Computed values

Calculations on V2Ga4O9 in C2/c with r2SCAN+U, from the elastic constants yield a longitudinal sound speed of a polycrystal of 7.74 km/s, a shear sound speed of a polycrystal of 3.97 km/s and a Debye temperature from the elastic constants of 616 K.
With r2SCAN+U, we obtain for Cu9P8O32 in P-1 (remark: the magnetic order is undecided) a net magnetic moment of 0.1 μB/atom.
With r²SCAN, we obtain for ZnFe3 in Cmmm (remark: the magnetic order is undecided) a net magnetic moment of 0.0 μB/atom.
With r²SCAN, we obtain for NiSr2Ba6 (110) in Fm-3m a work function of 2.4 eV.
Calculations on In2Ba4Te2Se5 in Imm2 (temperature: 300) with Boltzmann equation in r2SCAN yield a mean lattice thermal conductivity at 300 K by the Boltzmann equation in r2SCAN of 0.93 W/(m K), a lattice thermal conductivity in its worst direction at 300 K by the Boltzmann equation in r2SCAN of 0.65 W/(m K), a ratio of the best direction's lattice thermal conductivity to the worst's at 300 K by the Boltzmann equation in r2SCAN of 2.24, a mean width of the phonons, as a share of their frequency, at 300 K by the Boltzmann equation in r2SCAN of 2.66 % and a share of the lattice thermal conductivity that is tunnelling between modes at 300 K by the Boltzmann equation in r2SCAN of 9.40 %.
With Boltzmann equation in r2SCAN+U, with Te's mass set to 209, we obtain for NiTeO4 in I41md (temperature: 300, mass of: Te, mass: 209.0) (remark: without scattering by spins) a mean lattice thermal conductivity at 300 K by the Boltzmann equation in r2SCAN+U, with one element's mass changed of 16.56 W/(m K), a lattice thermal conductivity in its best direction at 300 K by the Boltzmann equation in r2SCAN+U, with one element's mass changed of 17.96 W/(m K), a lattice thermal conductivity in its worst direction at 300 K by the Boltzmann equation in r2SCAN+U, with one element's mass changed of 15.86 W/(m K), a ratio of the best direction's lattice thermal conductivity to the worst's at 300 K by the Boltzmann equation in r2SCAN+U, with one element's mass changed of 1.13, a mean lattice thermal conductivity with one isotope of each element at 300 K by the Boltzmann equation in r2SCAN+U, with one element's mass changed of 17.15 W/(m K) and a lattice thermal conductivity along a at 300 K by the Boltzmann equation in r2SCAN+U, with one element's mass changed of 15.86 W/(m K).
Calculations on Ti4MgO8 in F-43m with r2SCAN, from the optical spectrum yield a plasma energy of the free electrons of 0.95 eV.
Calculations on wolframite-type WMgO4 (carriers: holes) with full matrix elements in PBEsol, on HSE06's bands yield a hole mobility from full matrix elements of 4 cm²/(V s).
Calculations on hcp Ni in P63/mmc with Meep, on r2SCAN yield a wire-grid extinction ratio at 248 nm of 14.4 dB and a wire-grid transmittance at 248 nm of 39 %.
With r²SCAN, we obtain for CuCoHf2Ge2 in P21/m (wavelength: 633, thickness: 10) a mean absorption of a small sphere in water from 400 to 700 nm of 12.7 μm² per μm³, a mean absorption of a small sphere in water from 700 to 1350 nm of 4.5 μm² per μm³ and a mean ε2 of the transitions between bands from 800 to 2500 nm of 32.2.
Calculations on CoSeBr in Pmmn with r2SCAN+rVV10 yield a formation energy of -0.4 eV/atom.
Calculations on Ni2Co3Y (221) in Cmmm with r²SCAN yield a work function of 4.0 eV.
Calculations on AlSmO3 in Pnma with harmonic phonons in HSE06 (as a correction to r2SCAN's) yield a mean phonon frequency by HSE06 of 392.4 cm⁻¹, a zero-point energy by HSE06 of 73.0 meV per atom, a lowest phonon among the waves that double the cell (negative if imaginary) by HSE06 of 77 cm⁻¹ and a highest phonon by HSE06 of 760 cm⁻¹.
Calculations on V2TaC2 in R-3m with r2SCAN, quasi-harmonic to first order yield a mean linear thermal expansion at 300 K by r2SCAN of 5.27 10⁻⁶/K, a mean linear thermal expansion from 300 to 1000 K by r2SCAN of 6.5 10⁻⁶/K, a mean Grüneisen parameter at 300 K by r2SCAN of 1.39 and a thermal pressure coefficient at 300 K by r2SCAN of 3.90 MPa/K.
Calculations on Ir3Tm2Ho2 in R-3m with r²SCAN yield a density of 13.74 g/cm³, an energy above competing phases of -5 meV/atom and a states at Fermi level of 0.45 per eV per atom.
With Meep, on r2SCAN+U with the gap of HSE06, we obtain for MnFe3O5 in Cmcm a wire-grid extinction ratio at 248 nm of 19.8 dB and a wire-grid transmittance at 248 nm of 50 %.